Relaxed structures from a DFT study of P substituting for Si at the (101) twin boundary in MnP-type NiSi

They can include metastable forms and reference structures, such as a clean host or a free molecule. Learned potentials proposed many of the starting structures, and made any amorphous part.

A bicrystal and its third vector (Ni112PSi111), relaxed in r2SCAN:
224
Lattice="6.6893 7.5588 -0.0019 -6.6893 7.5588 -0.0018 -0.0002 -0.0065 26.6467" pbc="T T T"
Si -4.181 5.13 0.209
Si 2.509 5.128 0.207
Si -0.837 4.469 0.3
Ni -2.246 6.39 0.346
Ni 0.574 6.39 0.345
Ni 4.444 6.39 0.345
Si -0.837 12.028 0.296
Ni 0.572 13.949 0.345
Ni -2.636 4.142 1.701
Ni 0.962 4.142 1.699
Ni -2.636 11.699 1.697
Ni 0.961 11.701 1.7
Si 0.84 1.825 1.822
Ni -4.184 7.778 1.777
Ni 2.507 7.778 1.781
Si -2.514 9.381 1.819
Si 0.841 9.384 1.822
Si 4.176 9.383 1.823
Ni -0.834 7.82 1.907
Ni 5.853 7.82 1.91
Si -2.506 6.309 2.584
Si 0.832 6.306 2.586
Si 4.183 6.306 2.584
Si 0.831 13.865 2.586
Si -0.837 4.372 3.195
Si -0.837 11.929 3.192
Si 2.508 4.405 3.313
Si 2.508 11.965 3.313
Si -4.182 8.865 3.828
Si 2.509 8.864 3.831
Si -0.839 1.304 3.889
Si -0.837 8.865 3.883
Ni -2.504 2.869 4.028
Ni 0.828 2.868 4.027
Ni -2.505 10.427 4.027
Ni 0.832 10.427 4.027
Ni -4.181 6.613 4.134
Ni -0.838 6.578 4.14
Ni 2.508 6.612 4.135
Ni -0.838 14.135 4.139
Ni -0.841 4.365 5.502
Ni 2.505 4.362 5.54
Ni -5.849 8.215 5.458
Ni -2.514 8.212 5.455
Ni 0.84 8.215 5.46
Ni 4.175 8.209 5.462
Ni -0.835 11.922 5.498
Ni 2.512 11.922 5.541
Si -2.508 5.947 5.683
Si 4.181 5.946 5.686
Si 0.829 5.953 5.687
Si 0.839 13.512 5.687
Si -2.506 2.85 6.298
Si 0.83 2.861 6.298
Si -2.506 10.412 6.294
Si 0.835 10.42 6.297
Si -4.185 8.487 7.029
Si -0.833 8.481 7.026
Si 2.503 8.488 7.032
Si 5.857 8.482 7.028
Si -4.185 5.397 7.648
Si -0.833 5.39 7.636
Si 2.496 5.388 7.63
Si -0.825 12.94 7.615
Ni -5.857 6.978 7.828
Ni -2.509 6.98 7.786
Ni 0.839 6.979 7.827
Ni 4.18 6.965 7.818
Ni -0.842 3.127 7.874
Ni 2.51 3.131 7.874
Ni -0.839 10.686 7.868
Ni 2.513 10.689 7.876
Ni -2.508 4.74 9.193
Ni 0.84 4.764 9.187
Ni 4.182 4.755 9.21
Ni 0.829 12.323 9.187
Ni -4.181 8.48 9.295
Ni -0.837 8.479 9.296
Ni 2.527 8.466 9.309
Ni 5.834 8.465 9.309
Si 0.828 2.467 9.441
Si 0.843 10.026 9.441
Si -2.509 10.05 9.493
Si 4.181 10.064 9.502
Si -2.509 6.943 10.014
P 4.181 6.931 9.996
Si -5.846 6.974 10.133
Si 0.827 6.974 10.131
Si -4.187 5.04 10.741
Si -0.83 5.042 10.741
Si 2.493 5.01 10.746
Si -0.821 12.57 10.744
Ni 0.825 3.516 11.417
Ni 0.843 11.075 11.417
Si -0.849 1.965 11.512
Si -4.177 9.52 11.5
Si -0.841 9.519 11.5
Si 2.52 9.526 11.511
Ni -2.508 11.125 11.55
Ni -2.508 3.58 11.555
Ni -4.057 7.203 11.627
Ni -0.961 7.203 11.628
Ni 2.679 7.191 11.596
Ni 5.681 7.191 11.597
Ni 2.244 4.948 12.978
Ni -0.563 4.954 12.981
Si -5.874 6.878 13.004
Si 0.857 6.879 13.001
Ni -0.574 12.507 12.977
Ni 2.234 12.512 12.979
Si -2.51 6.192 13.11
Si 4.18 6.183 13.154
Si -2.51 9.966 13.529
Si 4.179 9.995 13.534
Si 0.831 3.086 13.624
Si 0.841 10.645 13.624
Ni -0.586 1.162 13.665
Ni -4.455 8.725 13.661
Ni -0.564 8.725 13.661
Ni 2.256 8.721 13.663
Ni -0.965 3.418 15.025
Ni 2.635 3.41 15.019
Ni -0.964 10.969 15.017
Ni 2.636 10.977 15.023
Si -4.177 5.735 15.147
Si -0.842 5.734 15.148
Ni -2.508 7.337 15.094
Ni 4.181 7.333 15.115
Si 2.511 5.727 15.154
Ni -5.86 7.292 15.222
Ni 0.84 7.292 15.22
Si -0.84 13.285 15.152
Si -0.834 1.25 15.908
Si -4.187 8.802 15.901
Si -0.831 8.804 15.901
Si 2.505 8.808 15.905
Si 0.834 3.183 16.516
Si 0.836 10.741 16.516
Si -2.509 3.152 16.64
Si -2.509 10.707 16.633
Si 4.18 6.248 17.162
Si -2.509 6.251 17.151
Si 0.836 6.252 17.203
Si 0.835 13.811 17.203
Ni -0.831 4.689 17.35
Ni 2.501 4.685 17.349
Ni -0.83 12.243 17.347
Ni 2.503 12.248 17.348
Ni -2.508 8.501 17.449
Ni 0.834 0.978 17.458
Ni 0.835 8.536 17.458
Ni 4.181 8.503 17.456
Ni 0.836 3.19 18.822
Ni -4.177 6.902 18.777
Ni -0.842 6.899 18.78
Ni 2.511 6.901 18.777
Ni 5.849 6.898 18.781
Ni 0.835 10.748 18.822
Ni -2.509 3.191 18.866
Ni -2.509 10.749 18.86
Si -0.835 1.601 19.015
Si -4.183 9.166 18.997
Si -0.835 9.16 19.01
Si 2.506 9.166 19
Si -0.834 4.694 19.621
Si 2.504 4.7 19.617
Si -0.833 12.252 19.618
Si 2.505 12.259 19.616
Si 0.831 6.63 20.349
Si -5.856 6.63 20.351
Si -2.506 6.623 20.353
Si 4.183 6.624 20.352
Si 0.834 2.163 20.954
Si -2.508 9.716 20.965
Si 0.834 9.722 20.954
Si 4.181 9.715 20.968
Ni -4.181 8.133 21.102
Ni -0.837 8.134 21.143
Ni 2.507 8.133 21.104
Ni 5.852 8.134 21.145
Ni -2.514 4.421 21.193
Ni 0.84 4.424 21.188
Ni -2.514 11.98 21.189
Ni 0.841 11.983 21.188
Ni -0.836 2.786 22.51
Ni -0.836 10.345 22.506
Ni -4.183 10.38 22.512
Ni 2.506 10.38 22.514
Ni -5.859 6.636 22.621
Ni -2.504 6.636 22.621
Ni 0.829 6.636 22.62
Ni 4.185 6.636 22.62
Si -4.182 5.073 22.818
Si -0.837 5.072 22.762
Si 2.507 5.073 22.815
Si -0.837 12.631 22.759
Si -4.182 8.173 23.33
Si 2.507 8.173 23.332
Si -0.836 8.139 23.449
Si 5.853 8.139 23.451
Si 0.831 2.515 24.061
Si -2.506 10.075 24.06
Si 0.832 10.074 24.062
Si 4.183 10.075 24.062
Ni -0.836 4.028 24.74
Ni -0.836 11.587 24.736
Si -2.514 5.59 24.826
Si 0.84 5.592 24.824
Si 4.175 5.59 24.824
Si 0.84 13.151 24.824
Ni 2.506 3.987 24.866
Ni -5.728 7.908 24.945
Ni -2.636 7.909 24.944
Ni 0.962 7.909 24.947
Ni 4.053 7.909 24.947
Ni 2.506 11.546 24.867
Ni -2.246 2.597 26.304
Ni 0.573 2.597 26.302
Si -0.837 8.236 26.346
Si 5.852 8.236 26.349
Ni -2.246 10.156 26.3
Ni 0.573 10.156 26.302
Si -4.181 8.894 26.437
Si 2.509 8.894 26.44

A bicrystal and its third vector (Ni56PSi55), relaxed in r2SCAN:
112
Lattice="6.6893 0 -0.0001 0 7.5588 -0.0028 -0.0005 -0.01 26.6482" pbc="T T T"
Si 2.509 5.131 0.209
Si 5.853 4.472 0.298
Ni 0.575 6.393 0.347
Ni 4.443 6.392 0.346
Ni 0.962 4.143 1.702
Ni 4.055 4.141 1.7
Ni 2.507 0.22 1.781
Si 0.841 1.826 1.823
Si 4.177 1.823 1.823
Ni 5.856 0.261 1.912
Si 0.833 6.306 2.589
Si 4.184 6.308 2.584
Si 5.853 4.372 3.194
Si 2.509 4.406 3.314
Si 2.509 1.306 3.831
Si 5.853 1.305 3.887
Ni 0.831 2.868 4.03
Ni 4.186 2.868 4.029
Ni 2.511 6.613 4.135
Ni 5.851 6.577 4.142
Ni 4.176 0.65 5.466
Ni 0.842 0.656 5.465
Ni 2.511 4.361 5.542
Ni 5.852 4.363 5.501
Si 4.182 5.946 5.689
Si 0.836 5.952 5.685
Si 4.185 2.847 6.299
Si 0.833 2.86 6.299
Si 2.504 0.926 7.036
Si 5.859 0.919 7.032
Si 2.495 5.387 7.633
Si 5.867 5.379 7.621
Ni 0.836 6.976 7.833
Ni 4.182 6.964 7.821
Ni 2.512 3.127 7.882
Ni 5.851 3.123 7.879
Ni 0.836 4.759 9.191
Ni 4.182 4.762 9.215
Ni 2.533 0.91 9.313
Ni 5.83 0.909 9.313
Si 0.836 2.453 9.447
Si 4.182 2.516 9.507
P 4.183 6.937 10.001
Si 0.836 6.972 10.136
Si 2.491 5.01 10.749
Si 5.872 5.013 10.749
Ni 0.835 3.505 11.422
Si 2.519 1.965 11.516
Si 5.843 1.963 11.515
Ni 4.183 3.579 11.567
Ni 2.677 7.188 11.599
Ni 5.686 7.188 11.6
Ni 2.233 4.943 12.981
Ni 6.128 4.943 12.982
Si 0.837 6.877 12.983
Si 4.18 6.151 13.148
Si 4.18 2.398 13.539
Si 0.836 3.073 13.629
Ni 2.246 1.149 13.66
Ni 6.115 1.149 13.66
Ni 2.636 3.404 15.022
Ni 5.725 3.404 15.022
Ni 4.182 7.324 15.103
Si 2.51 5.721 15.154
Si 5.85 5.718 15.156
Ni 0.834 7.278 15.212
Si 2.503 1.235 15.903
Si 5.858 1.236 15.903
Si 0.835 3.171 16.515
Si 4.181 3.14 16.637
Si 0.835 6.244 17.201
Si 4.181 6.24 17.157
Ni 2.502 4.679 17.349
Ni 5.859 4.678 17.35
Ni 4.181 0.933 17.453
Ni 0.835 0.967 17.458
Ni 0.835 3.18 18.822
Ni 2.511 6.893 18.778
Ni 5.848 6.89 18.781
Ni 4.18 3.181 18.863
Si 2.506 1.599 19
Si 5.854 1.592 19.012
Si 2.505 4.691 19.618
Si 5.856 4.685 19.622
Si 0.832 6.622 20.351
Si 4.183 6.616 20.354
Si 4.181 2.149 20.969
Si 0.834 2.156 20.956
Ni 2.507 0.567 21.106
Ni 5.852 0.568 21.147
Ni 0.841 4.417 21.19
Ni 4.175 4.414 21.192
Ni 2.507 2.814 22.516
Ni 5.853 2.778 22.51
Ni 0.83 6.628 22.622
Ni 4.185 6.628 22.622
Si 2.507 5.066 22.821
Si 5.853 5.065 22.764
Si 2.507 0.607 23.334
Si 5.853 0.573 23.454
Si 0.831 2.507 24.064
Si 4.183 2.51 24.065
Ni 5.854 4.021 24.74
Si 0.84 5.586 24.829
Si 4.176 5.583 24.829
Ni 0.961 0.343 24.95
Ni 4.054 0.343 24.949
Ni 2.506 3.98 24.871
Ni 0.574 2.592 26.305
Ni 4.442 2.591 26.305
Si 5.852 0.672 26.352
Si 2.508 1.329 26.442
